trigonal S (sulfur) [P3₂21, no. 154], substitutional Sb, sublattice concentration 1/27
functional: DFT-PBE
substitution energy: 0.43 eV

trigonal TaNbCN [P3m1, no. 156], P at the C position (next to 6 Ta), sublattice concentration 1/8
functional: MACE-MPA-0 (machine-learned potential)
substitution energy: 1.44 eV

rhombohedral NaScO₂ [R3̄m, no. 166], Cd at the Na position, +4.5% (0001) epitaxial strain, dopant fraction 1/7
functional: SevenNet-l3i5 (machine-learned potential)
substitution energy: 3.03 eV

HfZrS3Se [P3m1], Bi substituting for Se, 1 in 4
functional: DFT (LDA)
remark: doubtful: it includes the strain energy of another functional's geometry
substitution energy: 2.46 eV

tetragonal HfSnSi₂O₈ [I4̄m2, no. 119], Sc at the Sn position, sublattice concentration 1/4
functional: DFT-PBEsol
remark: doubtful: it includes the strain energy of another functional's geometry
substitution energy: -3.46 eV

tetragonal Sr₂TiFeO₆ [P4/mmm, no. 123], Pt at the Ti position, sublattice concentration 1/4
functional: DFT-PBEsol
substitution energy: 8.31 eV

tetragonal TiO₂ (titanium dioxide) [I4/m, no. 87], Hf at the Ti position, sublattice concentration 1/12
functional: revPBE
remark: doubtful: it includes the strain energy of another functional's geometry
substitution energy: -0.94 eV

trigonal TiPtS₂Se₂ [P3̄m1, no. 164], Bi at the S position, sublattice concentration 1/8
functional: rev-vdW-DF2
substitution energy: 1.94 eV

triclinic Ge₆Si [P1, no. 1], Al at the Ge position (site 1 of 12), sublattice concentration 1/24
functional: DFT (LDA)
remark: doubtful
substitution energy: 0.41 eV

trigonal ordered Cd₀.₅Zn₀.₅Se [P3m1, no. 156], I at the Se position (next to 3 Cd and 1 Zn), sublattice concentration 1/18
functional: SevenNet-0 (machine-learned potential)
substitution energy: 0.25 eV

hexagonal Ta₃CN₂ [P6̄m2, no. 187], Sb at the Ta position (next to 6 N), sublattice concentration 1/12
functional: vdW-DF-C09
remark: doubtful: it includes the strain energy of another functional's geometry
substitution energy: 6.24 eV

monoclinic Ga₂BP₃ [Cc, no. 9], S at the P position (site 2 of 3), sublattice concentration 1/18
functional: DFT (LDA)
remark: doubtful
substitution energy: 0.35 eV

WMoS2Te2 [P3m1], Bi substituting for W, 1 in 4
functional: DFT-PBE
remark: doubtful: it includes the strain energy of another functional's geometry
substitution energy: 3.85 eV

tetragonal yttrium dicarbide, Sc at the Y position, sublattice concentration 1/8
functional: DFT (LDA)
remark: doubtful: it includes the strain energy of another functional's geometry
substitution energy: 0.38 eV

orthorhombic ordered AlP₀.₂₅As₀.₇₅ [Pmm2, no. 25], Te at the As position (site 2 of 2), sublattice concentration 1/12
functional: LAK
remark: doubtful: it includes the strain energy of another functional's geometry
substitution energy: 1.86 eV

BN (boron nitride), Ge at the B position in a sheet, sublattice concentration 1/16
functional: DFT-PBEsol
substitution energy: 4.74 eV